crystal	symmetry	method	calculated band gap [eV]
Mg3Be3Zn2S8	C2/m, monoclinic	HSE06@PBE	2.08